| compound | symmetry | functional | formation energy [eV atom⁻¹] |
|---|---|---|---|
| IrTe6Cl3 | R-3c | r2SCAN+rVV10 | -0.5 |